Simulation summary

RPBE//r2SCAN+rVV10 gives the reaction GaH(g) → GaH* (adsorption of a growth species) on clean InN(10-10) (1.61 nm² cell) (remark: not checked against measurements) an adsorption energy (negative if bound) of -2.22 eV.
rev-vdW-DF2 on r2SCAN+rVV10 geometries gives one H2O molecule on free-standing monolayer h-BN with a triangular 16-atom hole (ten B and six N) whose 12 rim atoms are replaced by O (the relaxed defect's two sides differ, and one is called the upper) (remark: r2SCAN+rVV10 missed its lab check on the few such cases measured) an adsorption energy (in its physisorption well on the upper side, negative if bound) of -0.320 eV and an energy relative to the free gas (in its well within the opening) of -0.31 eV.
rev-vdW-DF2 on r2SCAN+rVV10 geometries predicts that one Ne atom on free-standing graphene with a trivacancy (remark: r2SCAN+rVV10 missed its lab check on the few such cases measured) has an adsorption energy (in its physisorption well, negative if bound) of -0.040 eV.